amorphous SiO2 with 4.1 OH per nm², reaction O-H* + O-Ga(NMe2)2* → (O)2Ga(NMe2)* + HNMe2 (later ligand exchange; following O-H* + Ga(NMe2)3 → O-Ga(NMe2)2* + HNMe2; the grafted Ga is bonded to one O and one OH of the surface), 1.45 nm² cell by HSE06-D3(BJ)//r2SCAN+rVV10 with a ωB97M-V cluster correction (remark: r2SCAN+rVV10 missed its lab check on barriers; one patch of a glass that a learned potential made; the starting surface has a lower form) => activation energy measured from the first image of the path 0.05 eV, reverse barrier from the adsorbed products 0.14 eV